Computed values

r2SCAN+rVV10 with HSE06 band edges predicts that MgO(100) on RuP₂(101) has a valence-band edge of MgO above that of RuP₂ of -2.21 eV and a conduction-band edge of MgO above that of RuP₂ of 3.44 eV.

PBEsol gives Mg₂Pd₅P₂(001) in P4/mmm a work function Φ of 3.66 eV.

r2SCAN with HSE06 band edges gives a Sn contact to InAs(100) (remark: this method failed a lab check: a barrier's change between two contacts on one III–V crystal; this method failed a lab check: a barrier's change between two nitrides or other such compounds on Si or Ge) an electron Schottky barrier of -0.759 eV and a hole Schottky barrier of 1.01 eV.

r2SCAN+rVV10 predicts that a TiC(100)/NiSi(111) stack has a shortest interatomic distance across the interface of 1.82 Å.

r2SCAN+rVV10 with HSE06 band edges gives the Ti(10-10)/BAs(110) contact, coincidence cell 3 (remark: this method failed a lab check: a barrier's change between two metals on one substrate) an electron Schottky barrier of 0.854 eV and a hole Schottky barrier of 0.901 eV.

r2SCAN+rVV10 with HSE06 band edges gives the Ni(001)/GeO₂(110) (rutile structure) interface an electron Schottky barrier of 1.25 eV.

r2SCAN+rVV10 predicts that Fm-3m NaCl(110) on I4/mmm Bi2O2Se(103) has a work of separation (WoS) of 0.470 J m⁻², a shortest interatomic distance across the interface of 2.28 Å and a dipole potential step across the interface of -0.603 eV.

r2SCAN+rVV10 with HSE06 band edges gives CsO(013) on RbH(100) a valence-band edge of CsO above that of RbH of 2.30 eV and a conduction-band edge of CsO above that of RbH of 1.63 eV.

r2SCAN+rVV10 gives Im-3m Cr(110) on F-43m BeS(110) (remark: this method failed a lab check: work of separation) a work of separation (WoS) of 1.74 J m⁻².

r2SCAN+rVV10 with HSE06 band edges gives Fm-3m BaF2(110) on Pnnm RuSb2(110) a valence-band edge of BaF₂ above that of RuSb₂ of -4.58 eV and a conduction-band edge of BaF₂ above that of RuSb₂ of 3.73 eV.

r2SCAN+rVV10 with HSE06 band edges predicts that cubic CdS(100) on Si(100) has a valence-band edge of CdS above that of Si of -1.27 eV and a conduction-band edge of CdS above that of Si of -0.279 eV. Measurements on the interface of Si with CdS find a valence band offset of 1.55 eV (Si's edge is the higher, 298 K, Si overlayer on cleaved CdS(10-10), valence edges extrapolated linearly, synchrotron photoemission) and a conduction band offset of 0.24 eV (Si's edge is the higher, amorphous Si on cleaved CdS, staggered gaps, photoemission).

r2SCAN+rVV10 predicts that a KMgF₃(100)/Li₂O(111) stack has a work of separation (WoS) of 0.793 J m⁻², a shortest interatomic distance across the interface of 1.91 Å and a dipole potential step across the interface of 0.937 eV.

r2SCAN+rVV10 with HSE06 band edges gives the Y(0001)/LiF(001) (rock salt type) interface an electron Schottky barrier of 4.14 eV.

r2SCAN predicts that Pa2SnO2 in I4/mmm has a magnetic moment per atom of 0.40 μB/atom.

r2SCAN+rVV10 gives a SrHCl(001)/cubic ZnS(110) stack a work of separation (WoS) of 0.182 J m⁻², a shortest interatomic distance across the interface of 3.00 Å and a dipole potential step across the interface of -0.340 eV.

r2SCAN+rVV10 with HSE06 band edges predicts that the MgB₂(10-11)/SrS(100) contact (remark: this method failed a lab check: a barrier's change between two metals on one substrate) has an electron Schottky barrier of 0.443 eV and a hole Schottky barrier of 2.97 eV.